When NaRa2NpO6 (Fm-3m) is calculated with r²SCAN, the field gradient Vzz (Na) is 0.00 ×10²¹ V/m², the field gradient Vzz (Ra) is 0.00 ×10²¹ V/m², the field gradient Vzz (Np) is 0.00 ×10²¹ V/m², the field gradient Vzz (O) is 2.27 ×10²¹ V/m², the field gradient's asymmetry (O) is 0.00 and the quadrupole coupling size (O) is 1.41 MHz.
We ran r²SCAN on Y6RhSn2 (P-62m) and found that its mean Bader basin volume (Y) is 20.0 Å³, its mean Bader basin volume (Rh) is 41.2 Å³ and its mean Bader basin volume (Sn) is 44.1 Å³.